r²SCAN run on Ba3CaMg4 (P4/mmm), Mn substituting for Mg (9-fold site), 1 in 16 finished: substitution energy = 0.8 eV
vdW-DF run on trigonal YCr2O6 (yttrium chromium oxide) (P-31m), manganese replacing chromium, sublattice concentration 1/6 (remark: doubtful: it includes the strain energy of another functional's geometry) finished: substitution energy = 0.6 eV
GGA-PBEsol run on orthorhombic CeCoSi2 (cerium cobalt silicide) (Cmcm), aluminum replacing silicon (3-fold site), sublattice concentration 1/16 finished: substitution energy = 1.0 eV
r²SCAN run on trigonal intermetallic BaMgAu2Al2 (P-3m1), lanthanum replacing barium, sublattice concentration 1/9 (remark: doubtful) finished: substitution energy = -0.1 eV
HSE run on Ca9Sn3O2 (P-3m1), As substituting for Sn (site 2 of 2), 1 in 6 (remark: doubtful: it includes the strain energy of another functional's geometry) finished: substitution energy = 0.1 eV
DFT-LDA run on rhombohedral AsGa2In2N3 (R3m), lead replacing indium (4-fold site), sublattice concentration 1/8 (remark: doubtful: it includes the strain energy of another functional's geometry) finished: substitution energy = 2.0 eV
r2SCAN+rVV10 run on tetragonal Ba2TiRuO6 (barium titanium ruthenium oxide) (I4/mmm), lanthanum replacing barium, sublattice concentration 1/6 (remark: doubtful: it includes the strain energy of another functional's geometry) finished: substitution energy = -1.8 eV
r²SCAN run on Ba2Nb5O9 (P4/mmm), Na substituting for Nb (5-fold site), 1 in 10 finished: substitution energy = 0.9 eV
r2SCAN+D3(BJ) run on orthorhombic GaVO4 (gallium vanadium oxide) (Cmcm), germanium replacing gallium, sublattice concentration 1/6 finished: substitution energy = 2.1 eV
r2SCAN+rVV10 run on hexagonal C2SiTi (P63mc), gallium replacing silicon, sublattice concentration 1/8 (remark: doubtful: it includes the strain energy of another functional's geometry) finished: substitution energy = 2.2 eV
DFT-LDA run on beta-K2SO4-type Ba2O4Si, boron replacing silicon, sublattice concentration 1/4 (remark: doubtful: it includes the strain energy of another functional's geometry) finished: substitution energy = 3.7 eV
r²SCAN run on orthorhombic B4CuO7 (Cmcm), aluminum replacing boron (site 2 of 2), sublattice concentration 1/16 finished: substitution energy = -0.3 eV
PET-OMAD-S (machine-learned potential) run on Cd3Hg3Se2Te4 (P1), As substituting for Te (4-fold site), 1 in 8 finished: substitution energy = 0.9 eV
GGA-PBEsol run on Pt7NiSi8 (Pm), Ga substituting for Pt (site 7 of 7), 1 in 14 finished: substitution energy = 2.9 eV
r²SCAN run on rhombohedral Pd2Te3 (palladium telluride) (R-3c), sulfur replacing tellurium, sublattice concentration 1/18 (remark: doubtful: it relaxed to a cell whose proportions differ from the given one's by over 8%) finished: substitution energy = 0.3 eV
MACE-MPA-0 (machine-learned potential) run on monoclinic Ru3PtPd2Si3 (ruthenium platinum palladium silicide) (Pm), silver replacing platinum, sublattice concentration 1/4 (remark: doubtful: it relaxed to a cell whose proportions differ from the given one's by over 8%) finished: substitution energy = 1.6 eV
vdW-DF-C09 run on orthorhombic N2SiZn (Pna21), silver replacing zinc, sublattice concentration 1/8 (remark: doubtful: it includes the strain energy of another functional's geometry) finished: substitution energy = 3.7 eV
BLYP run on L12 Co3Ta (Pm-3m), lithium replacing cobalt, sublattice concentration 1/24 (remark: doubtful: it includes the strain energy of another functional's geometry) finished: substitution energy = 0.7 eV
r²SCAN run on monoclinic ordered InP0.4As0.6 (C2), tellurium replacing phosphorus, sublattice concentration 1/6 finished: substitution energy = 0.7 eV
WC run on cubic intermetallic AgAl7 (Fm-3m), palladium replacing silver, sublattice concentration 1/4 (remark: doubtful: it includes the strain energy of another functional's geometry) finished: substitution energy = -1.6 eV
optPBE-vdW run on orthorhombic intermetallic Sc4ZrNi2Bi (Fmmm), tin replacing bismuth, sublattice concentration 1/4 (remark: doubtful: it includes the strain energy of another functional's geometry) finished: substitution energy = -0.1 eV
HSE run on Sr4SbAs (P4/mmm), Y substituting for Sr, 1 in 16 finished: substitution energy = 0.6 eV
MACE-MPA-0+D3(BJ) (machine-learned potential) run on orthorhombic ZrTe5 (zirconium telluride) (Cmcm), scandium replacing zirconium, sublattice concentration 1/6 finished: substitution energy = -0.1 eV
DFT-LDA run on Ca3Ag2Al9 (C2/m), Sn substituting for Al (8-fold site), 1 in 18 (remark: doubtful: it includes the strain energy of another functional's geometry) finished: substitution energy = 0.1 eV